| compound | space group | theory | incompressibility [GPa] |
|---|---|---|---|
| SnFe₂Ti | P4/mmm | DFT-PBEsol | 201 |
| Mo₅NbTa₆ | Immm | DFT-PBEsol | 236 |